DFT results

Formula & Case & Theory & Remark & Result \\
\hline
a-Ga-Zn-O (cation ratio Ga:Zn = 1:1) & O atom (neighbours Ga at 1.84 Å (which has 4 O), Ga at 1.86 Å (5 O), Zn at 1.95 Å (3 O); 3.84 Å from the defect) at an O vacancy holding one H (charge 0; as H on metal; the missing O was bonded to 1 Ga and 2 Zn; nearest metals Ga at 1.7 Å, Zn at 2.0 Å, Zn at 2.1 Å, Ga at 2.9 Å and Zn at 3.3 Å) & LAK on r2SCAN geometries & not checked against measurements; a learned potential made the glass; it may ionize in a larger cell; this form is never the stable one in HSE06 & ¹⁷O isotropic hfcc -42.0 MHz; ¹⁷O hyperfine coupling Axx (smallest-magnitude principal value) -35.6 MHz; principal ¹⁷O hyperfine coupling constant of intermediate magnitude -35.9 MHz; largest-magnitude ¹⁷O A-tensor principal component -54.4 MHz \\
amorphous In-Ga-Zn oxide (In:Ga:Zn = 5:1:6) & O atom (bonded to 2 Ga and 1 Zn; 2.02 Å from the defect) at interstitial H (charge +1; as a hydroxyl; nearest metals In at 2.6 Å, Zn at 2.7 Å, In at 2.8 Å, In at 2.8 Å and Ga at 2.9 Å) & r2SCAN & not checked against measurements; a learned potential made the glass; without the cell's charged background, about 0.2 eV higher per unit of positive charge; with the core hole its sign may differ & initial-state ΔBE(O 1s) vs. the O mean in the defect-free film 0.68 eV; ΔEB(O 1s, initial state) with respect to the same site in the defect-free cell 0.28 eV \\
a-In-Ga-O (cation ratio In:Ga = 1:2) & Ga atom (bonded to 4 O at 1.83 to 1.89 Å), defect-free quenched configuration #8 & LAK on r2SCAN geometries & such values missed their lab check; a learned potential made the glass & ⁷¹Ga quadrupole coupling constant (C_Q) 23.2 MHz \\
fluorinated monoclinic HfO2(001), with 7.6 bridging F per nm², then modified (added HF: 0.9 per nm²) & recoil ejection of HfF from the surface, kick along the outward normal to the group HfF as a whole, which has 4 Hf-O and 2 Hf-F bonds to the surface and whose Hf lies 1.74 Å below the highest atom, 1.06 nm² cell at 0 K, one trajectory after a recoil of 14.12 eV, the departing fragment being the kicked atoms with any ligands that hung on them, less any that have broken away & r2SCAN molecular dynamics & may be off, as the trajectory didn't conserve energy well & local magnetic moment of the ejected fragment (atomic spheres) at 155.8 fs 0.00 μB; local magnetic moment of the ejected fragment (atomic spheres) at 193.3 fs 0.00 μB; local magnetic moment of the ejected fragment (atomic spheres) at 226.3 fs 0.00 μB; local magnetic moment of the ejected fragment (atomic spheres) at 259.3 fs 0.00 μB; local magnetic moment of the ejected fragment (atomic spheres) at 295.3 fs 0.00 μB; local magnetic moment of the ejected fragment (atomic spheres) at 337.29 fs 0.00 μB \\